Si diffusion along the Σ17 (530)[001] symmetric tilt grain boundary in bcc Mo
functional: RPBE
remark: the same calculation in r2SCAN missed its lab check
solute segregation energy from the preferred site in bulk molybdenum (negative for binding): -0.57 eV

Re diffusion along the Mo(110)/β-Si3N4(0001) coincidence interface, domain-matched at 15:2 surface unit cells, 19.5° twist, Si3N4 carrying strains of 3.6% and 1.5%
functional: r2SCAN meta-GGA
remark: this method missed its lab check; an idealized interface
solute segregation energy from the preferred site in bulk molybdenum (negative for binding): -0.45 eV